Simulation summary

formula; symmetry; case; experiment; theory; energy of formation [eV/atom]
CsCu2PaSe4; P2/m, No. 10; -; -; DFT-r2SCAN; -1.15
ScZr2Pd2; I4/mmm; -; -; DFT-PBEsol; -0.65
Pt2ZnAl2Si; I-42d, No. 122; -; -; DFT-r2SCAN; -0.75
Gd8V7O24; P-1, No. 2; -; -; DFT-r2SCAN; -3.26
Nb15CrMn16; Fm-3m, No. 225; spin-unpolarized; -; DFT-r2SCAN; 0.07
CaLa3Sb4S12; P1, No. 1; -; -; DFT-r2SCAN; -1.28
Gd12Ga4O23; Pm, No. 6; -; -; DFT-r2SCAN; -3.31
D019 trititanium aluminide; -; -; formation enthalpy -100.4 kJ/mol (300 K); DFT-PBEsol; -0.28
KTi5O4Te2; P4/mmm, No. 123; -; -; DFT-PBEsol; -2.08
A15 Ti3Ir; Pm-3n; -; -; DFT-r2SCAN; -0.61
CsGa3Th3Te3; P-31m, No. 162; -; -; DFT-r2SCAN; -1.13
Zn2In2Te5; C2, No. 5; -; -; r2SCAN+rVV10; -0.47